compound & symmetry & theory & remark & result \\
\hline
AgCuSnTe$_{3}$(001) & No. 11 & the study of adsorption in HSE06+D4 (starting from r²SCAN+rVV10's structures) & at this coverage & energy of adsorption of COOH from the D4-corrected HSE06 hybrid functional -0.17 eV \\
SrMnO$_{2}$I & No. 63 & r²SCAN+U & - & elastic shear modulus 25 GPa; tensile modulus 64 GPa \\
Na$_{2}$AgAlP$_{2}$ & No. 64 & DD-r²SCANH with spin-orbit coupling & - & difference between the lowest direct and fundamental band gaps (E$_{dir}$ − E$_{g}$) in DD-r2SCANH 0.00 eV \\
NiGe(BO$_{3}$)$_{2}$ & No. 148 & r²SCAN+U, with HSE06's ε∞ & - & maximum phonon frequency ω$_{max}$ at Γ (with NAC) 1425 cm⁻¹ \\